Calculated properties

Within PBE, VHfO₄ in R3̄m is found to have a density of states within about 0.2 eV of the Fermi level of 0.465 states/eV per atom, a spin polarisation near the Fermi level of 100 % and a largest spin moment on one atom of 1.242 μB.
Within PBEsol, TaScBO in P6̄m2 is found to have a density of states within about 0.2 eV of the Fermi level of 0.231 states/eV per atom.
Within PBE, Nb₃WSi₄ in Pm is found to have a density of states within about 0.2 eV of the Fermi level of 0.609 states/eV per atom.
Within PBE+SOC, a freestanding sheet of PtSeTe (biaxial in-plane strain ε = +1%) is found to have a density of states within about 0.2 eV of the Fermi level of 0.335 states/eV per atom.
Within PBE, AlNiMn in P6₃/mmc (uniaxial [11̄00] strain of +2%, laterally clamped) is found to have a density of states within about 0.2 eV of the Fermi level of 0.654 states/eV per atom, a spin polarisation near the Fermi level of -41.73 %, a largest spin moment on one atom of 3.026 μB, an energy relative to the unstrained cell of 3.862 meV/atom and a uniaxial stress, positive in tension of 4.921 GPa.
VNbS₄ in P6̄m2 was studied in PBE+D3(BJ), where its density of states within about 0.2 eV of the Fermi level equals 0.615 states/eV per atom, its spin polarisation near the Fermi level equals -19.08 % and its largest spin moment on one atom equals 0.799 μB.
Within rev-vdW-DF2, InB₂N₂As in P3m1 is found to have a density of states within about 0.2 eV of the Fermi level of 0.126 states/eV per atom.
Within WC, Ti₃TaN₄ in P3̄m1 is found to have a density of states within about 0.2 eV of the Fermi level of 0.625 states/eV per atom.